DFT results

| Formula | Space group | System | Functional | Remark | Result |
|---|---|---|---|---|---|
| alpha-alumina | - | complex formed by substitutional C on the Al site and substitutional Zn on the Al site | DFT-r2SCAN | C_Al–Zn_Al(-3) has rearranged away from the named sites; the host may rearrange around C_Al–Zn_Al(-3); C_Al–Zn_Al(-6) has rearranged away from the named sites; the host may rearrange around C_Al–Zn_Al(-6); C_Al–Zn_Al(-6) may not be converged | (3−/6−) thermodynamic transition level above the valence band edge 5.98 eV |
| magnesium oxide (MgO) | - | complex formed by an O-site vacancy and H in an interstitial position | DFT-HSE06 | the atom fills the vacancy | (3+/+) thermodynamic transition level above the valence band edge 0.80 eV; (3+/+) thermodynamic transition level below the conduction band edge 5.74 eV |
| rhombohedral CdGaPS | R3m | substitutional F on the S site | r²SCAN with HSE06 band edges | further charges may be stable | (+/−) thermodynamic transition level above the valence band edge 1.51 eV; (+/−) thermodynamic transition level below the conduction band edge 0.62 eV |
| rhombohedral HgCd2O3 | R-3m | Hg on the Cd site | DD-RSH-CAM | - | (+/0) thermodynamic transition level above the valence band edge 0.72 eV; (+/0) thermodynamic transition level below the conduction band edge 1.27 eV |